{"compound": "CrTa2O6", "space_group": "P21/c", "method": "r²SCAN+U", "computed band-gap energy [eV]": 0.40}
{"compound": "MgGa₂TiO₆", "space_group": "Pna2₁", "method": "r²SCAN+rVV10", "computed band-gap energy [eV]": 3.71}
{"compound": "LiBiS2", "space_group": "Pnma", "method": "HSE06", "computed band-gap energy [eV]": 2.21}
{"compound": "NFO", "space_group": "Ima2", "method": "HSE06", "computed band-gap energy [eV]": 2.82}
{"compound": "half-Heusler ZrCoAs", "method": "HSE06", "computed band-gap energy [eV]": 1.85}
{"compound": "BaCrRuH₇", "space_group": "P4₂/mmc", "method": "HSE06", "computed band-gap energy [eV]": 0.46}
{"compound": "Si₃As₁₆", "space_group": "I4̄2d", "method": "HSE06", "computed band-gap energy [eV]": 2.54}
{"compound": "Bi₂ZnZrO₆", "space_group": "Cc", "method": "r²SCAN+rVV10", "computed band-gap energy [eV]": 2.99}